* Y2SiCrO8 (I-4), at 4 GPa: DFT-r2SCAN threshold energy for strong absorption (10 per micrometer) 2.088 eV, reflectance R at λ = 589 nm 21.36 %, refractive index at 589 nm 2.614, imaginary part of the refractive index at 589 nm 0.486, refractive index at 193 nm 2.178, imaginary part of the refractive index at 193 nm 0.498
* SrTaNO2 (Pmc21), +2% uniaxial strain along [010]: DFT-HSE06 threshold energy for strong absorption (10 per micrometer) 4.003 eV, reflectance R at λ = 589 nm 16.65 %, refractive index at 589 nm 2.378, imaginary part of the refractive index at 589 nm 0.000, refractive index at 193 nm 2.239
* Al2SeSCl2 (Pm): GW (G0W0@HSE06) threshold energy for strong absorption (10 per micrometer) 6.635 eV, reflectance R at λ = 589 nm 9.617 %, refractive index at 589 nm 1.899, imaginary part of the refractive index at 589 nm 0.000, refractive index at 193 nm 2.498, imaginary part of the refractive index at 193 nm 0.053
* Mg2Hg2BeZn3S8 (Pm): DFT-HSE06 threshold energy for strong absorption (10 per micrometer) 3.671 eV, reflectance R at λ = 589 nm 18.75 %, refractive index at 589 nm 2.527, imaginary part of the refractive index at 589 nm 0.025, refractive index at 193 nm 2.669, imaginary part of the refractive index at 193 nm 1.178
* chalcopyrite CuGaSe2 (I-42d), +0.8% biaxial strain in the (110) plane: DFT-PBEsol threshold energy for strong absorption (10 per micrometer) 1.454 eV, reflectance R at λ = 589 nm 33.16 %, refractive index at 589 nm 3.078, imaginary part of the refractive index at 589 nm 1.338, refractive index at 193 nm 2.036, imaginary part of the refractive index at 193 nm 2.100 [observed: unstrained CuGaSe2 (I-42d): refractive index = 2.74 (single crystal, at 2480 nm)]
* GaCl3 (P-1): DSH threshold energy for strong absorption (10 per micrometer) 8.120 eV, reflectance R at λ = 589 nm 5.488 %, refractive index at 589 nm 1.612, imaginary part of the refractive index at 589 nm 0.000, refractive index at 193 nm 1.783, imaginary part of the refractive index at 193 nm 0.000
* Hf2TiS5Se (P3m1, No. 156): rev-vdW-DF2 threshold energy for strong absorption (10 per micrometer) 1.383 eV, reflectance R at λ = 589 nm 44.19 %, refractive index at 589 nm 3.508, imaginary part of the refractive index at 589 nm 2.195, refractive index at 193 nm 2.062, imaginary part of the refractive index at 193 nm 1.720
* K2CAs2 (I4/mmm, No. 139): SCAN0 threshold energy for strong absorption (10 per micrometer) 2.938 eV, reflectance R at λ = 589 nm 15.13 %, refractive index at 589 nm 2.273, imaginary part of the refractive index at 589 nm 0.000, refractive index at 193 nm 1.537, imaginary part of the refractive index at 193 nm 0.567
* CuAlS2 (P1): DFT-PBEsol threshold energy for strong absorption (10 per micrometer) 2.570 eV, reflectance R at λ = 589 nm 26.49 %, refractive index at 589 nm 3.110, imaginary part of the refractive index at 589 nm 0.173, refractive index at 193 nm 2.694, imaginary part of the refractive index at 193 nm 2.087 [observed: CuAlS2 (chalcopyrite, I-42d): refractive index = 2.4]
* orthorhombic CsPbBr3, uniaxial strain ∥ [010]: -1.6%: DFT-PBEsol threshold energy for strong absorption (10 per micrometer) 3.670 eV, reflectance R at λ = 589 nm 15.70 %, refractive index at 589 nm 2.313, imaginary part of the refractive index at 589 nm 0.000, refractive index at 193 nm 1.132, imaginary part of the refractive index at 193 nm 0.850
* Sr2Li2STeF2 (P4mm, No. 99): rev-vdW-DF2 threshold energy for strong absorption (10 per micrometer) 3.689 eV, reflectance R at λ = 589 nm 15.75 %, refractive index at 589 nm 2.316, imaginary part of the refractive index at 589 nm 0.000, refractive index at 193 nm 1.899, imaginary part of the refractive index at 193 nm 1.739
* InBiSb2S3Te3 (Pm, No. 6): rev-vdW-DF2 (remark: doubtful) threshold energy for strong absorption (10 per micrometer) 1.007 eV
* AlBiO3 (C2/m, No. 12), (001) in-plane biaxial strain of +2%: DFT-PBEsol threshold energy for strong absorption (10 per micrometer) 3.204 eV, reflectance R at λ = 589 nm 19.56 %, refractive index at 589 nm 2.586, imaginary part of the refractive index at 589 nm 0.000, refractive index at 193 nm 1.948, imaginary part of the refractive index at 193 nm 1.584
* LaYbH2O4 (Pm, No. 6), (100) in-plane biaxial strain of -1.6%: DFT-PBEsol threshold energy for strong absorption (10 per micrometer) 4.964 eV, reflectance R at λ = 589 nm 12.17 %, refractive index at 589 nm 2.072, imaginary part of the refractive index at 589 nm 0.000, refractive index at 193 nm 2.380, imaginary part of the refractive index at 193 nm 0.879
* Mg2HgBeTe4 (P3m1, No. 156): M08-SO threshold energy for strong absorption (10 per micrometer) 4.106 eV, reflectance R at λ = 589 nm 17.07 %, refractive index at 589 nm 2.408, imaginary part of the refractive index at 589 nm 0.000, refractive index at 193 nm 3.250, imaginary part of the refractive index at 193 nm 1.083
* Bi2LaInO6 (R3, No. 146): DFT-HSE06 threshold energy for strong absorption (10 per micrometer) 4.481 eV, reflectance R at λ = 589 nm 13.77 %, refractive index at 589 nm 2.180, imaginary part of the refractive index at 589 nm 0.000, refractive index at 193 nm 2.250, imaginary part of the refractive index at 193 nm 1.086
* K2TiBr4I2 (C2/m, No. 12): DFT-HSE06 threshold energy for strong absorption (10 per micrometer) 2.562 eV, reflectance R at λ = 589 nm 14.68 %, refractive index at 589 nm 2.242, imaginary part of the refractive index at 589 nm 0.000, refractive index at 193 nm 1.935, imaginary part of the refractive index at 193 nm 0.504
* ordered Cs0.25Rb0.25K0.5SrBi (I4mm, No. 107), (001) in-plane biaxial strain of -0.8%: DFT-r2SCAN threshold energy for strong absorption (10 per micrometer) 2.066 eV, reflectance R at λ = 589 nm 29.32 %, refractive index at 589 nm 3.277, imaginary part of the refractive index at 589 nm 0.505, refractive index at 193 nm 1.047, imaginary part of the refractive index at 193 nm 1.167
* Rn (Fm-3m): r2SCAN+D3(BJ) threshold energy for strong absorption (10 per micrometer) 6.313 eV, reflectance R at λ = 589 nm 5.913 %, refractive index at 589 nm 1.643, imaginary part of the refractive index at 589 nm 0.000, refractive index at 193 nm 2.048, imaginary part of the refractive index at 193 nm 0.167
* Tl6WO12 (R-3, No. 148), strained +2.25% in shear between [11-20] and [0001]: DFT-PBEsol threshold energy for strong absorption (10 per micrometer) 2.048 eV, reflectance R at λ = 589 nm 29.63 %, refractive index at 589 nm 3.289, imaginary part of the refractive index at 589 nm 0.547, refractive index at 193 nm 1.765, imaginary part of the refractive index at 193 nm 0.809
* cinnabar-type CdTe, strained +2.4% in shear between [11-20] and [0001]: DFT-HSE06 (remark: doubtful) threshold energy for strong absorption (10 per micrometer) 2.724 eV, reflectance R at λ = 589 nm 32.80 %, refractive index at 589 nm 3.658, imaginary part of the refractive index at 589 nm 0.273, refractive index at 193 nm 1.399, imaginary part of the refractive index at 193 nm 2.392 [observed: unstrained CdTe (F-43m): refractive index = 2.67 (below the gap)]
* RaPtCl6 (R-3m, No. 166), under biaxial strain of +1.5% in the (0001) plane, other dimensions fixed: DFT-r2SCAN threshold energy for strong absorption (10 per micrometer) 2.643 eV, reflectance R at λ = 589 nm 17.69 %, refractive index at 589 nm 2.451, imaginary part of the refractive index at 589 nm 0.042, refractive index at 193 nm 1.430, imaginary part of the refractive index at 193 nm 0.110
* BaTaSbO6 (P312, No. 149): DFT-PBEsol threshold energy for strong absorption (10 per micrometer) 3.980 eV, reflectance R at λ = 589 nm 12.23 %, refractive index at 589 nm 2.075, imaginary part of the refractive index at 589 nm 0.000, refractive index at 193 nm 1.823, imaginary part of the refractive index at 193 nm 0.641
* BaPb2Te3 (P-3m1, No. 164), (0001) in-plane biaxial strain of -0.5%: DFT-PBEsol threshold energy for strong absorption (10 per micrometer) 1.789 eV, reflectance R at λ = 589 nm 52.39 %, refractive index at 589 nm 5.814, imaginary part of the refractive index at 589 nm 1.553, refractive index at 193 nm 1.320, imaginary part of the refractive index at 193 nm 1.315
* Ni2GeO4 (Fd-3m, No. 227): DFT-r2SCAN threshold energy for strong absorption (10 per micrometer) 2.808 eV, reflectance R at λ = 589 nm 15.71 %, refractive index at 589 nm 2.313, imaginary part of the refractive index at 589 nm 0.001, refractive index at 193 nm 2.042, imaginary part of the refractive index at 193 nm 0.904
* Ca2AlBiO6 (R3, No. 146): DFT-HSE06 threshold energy for strong absorption (10 per micrometer) 3.484 eV, reflectance R at λ = 589 nm 14.55 %, refractive index at 589 nm 2.233, imaginary part of the refractive index at 589 nm 0.000, refractive index at 193 nm 2.054, imaginary part of the refractive index at 193 nm 0.183
* Ga4Al2N5P (Cm, No. 8), under 6 GPa: DFT-HSE06 threshold energy for strong absorption (10 per micrometer) 4.353 eV, reflectance R at λ = 589 nm 17.44 %, refractive index at 589 nm 2.434, imaginary part of the refractive index at 589 nm 0.004, refractive index at 193 nm 3.019, imaginary part of the refractive index at 193 nm 1.109
* chalcopyrite AgGaSe2 (I-42d): DFT-PBEsol threshold energy for strong absorption (10 per micrometer) 1.776 eV, reflectance R at λ = 589 nm 35.29 %, refractive index at 589 nm 3.606, refractive index at 193 nm 1.845, imaginary part of the refractive index at 193 nm 2.123 [observed: refractive index = 2.57 (chalcopyrite)]
* alpha-PbO2-type SnO2 (Pbcn), -1.5% biaxial strain in the (100) plane: DSH threshold energy for strong absorption (10 per micrometer) 5.722 eV, reflectance R at λ = 589 nm 9.121 %, refractive index at 589 nm 1.865, imaginary part of the refractive index at 589 nm 0.000, refractive index at 193 nm 2.116, imaginary part of the refractive index at 193 nm 0.260 [observed: unstrained SnO2 (P42/mnm): refractive index = 2 (at 589 nm)]
* NpCl3 (P63/m), +1.5% uniaxial strain along [0001], other dimensions held: DFT-PBEsol threshold energy for strong absorption (10 per micrometer) 3.189 eV, reflectance R at λ = 589 nm 16.16 %, refractive index at 589 nm 2.344, imaginary part of the refractive index at 589 nm 0.018, refractive index at 193 nm 2.704, imaginary part of the refractive index at 193 nm 0.717
* Y2Se3 (P-3m1, No. 164), strained +0.75% in shear between [1-100] and [0001]: DFT-PBEsol threshold energy for strong absorption (10 per micrometer) 2.143 eV, reflectance R at λ = 589 nm 33.93 %, refractive index at 589 nm 3.736, imaginary part of the refractive index at 589 nm 0.436, refractive index at 193 nm 1.578, imaginary part of the refractive index at 193 nm 2.209
* TlI-type SnS, uniaxial strain ∥ [010]: -0.8%: SCAN threshold energy for strong absorption (10 per micrometer) 1.407 eV, reflectance R at λ = 589 nm 50.65 %, refractive index at 589 nm 5.247, imaginary part of the refractive index at 589 nm 1.871, refractive index at 193 nm 1.258, imaginary part of the refractive index at 193 nm 2.147 [observed: unstrained SnS (orthorhombic): refractive index = 3.6 (single crystal, infrared, extrapolated to zero wavelength, excluding lattice and free-carrier parts, infrared reflection)]